Computed values

| formula | symmetry | case | theory | remark | result |
|---|---|---|---|---|---|
| ordered Cd0.375Zn0.625Te | Cm | - | LDA | - | calculated maximum gap around the Fermi energy 0.633 eV; calculated energy gap between occupied and unoccupied states 0.633 eV |
| MgVF6 | R-3 | S substituting for F, 1 in 24 | SOGGA | doubtful: the cells may differ in a second way, such as a distortion that only some of them made, so their differences needn't come from the stated change | density of states N(E) averaged over approximately EF ± 0.4 eV 0.411 states/eV per atom |